Calculated properties

| formula | case | theory | remark | d_min(O–H) [Å] | d_max(O–H) [Å] | bond length d(O-Hf) [Å] | H-to-acceptor separation in the shortest hydrogen bond donated to chlorine [Å] |
|---|---|---|---|---|---|---|---|
| HfO₂ (amorphous, 6.7 surface OH per nm²) | surface O atom (bonded to 2 H and Hf; donating 2 H bonds to Cl; 0.2 Å above the adsorbate-free surface's top heavy atom) beside intact adsorbed WCl6, areal coverage of 0.84 per square nanometer | r2SCAN+rVV10 | one small patch, and a learned potential made the glass; at best metastable, as a reacted form is lower; a bond of the surface opens | 0.99 | 1.00 | 2.16 | 1.97 |